Computed values

| crystal | case | method | remark | quadrupole coupling C_Q of ¹⁷O [MHz] |
|---|---|---|---|---|
| amorphous form of InGaZnO4 | O atom (bonded to 1 In and 2 Ga at 1.86 to 2.21 Å), defect-free, quenched sample 1 | LAK on r2SCAN geometries | such values missed their lab check; a learned potential made the glass | 4.59 |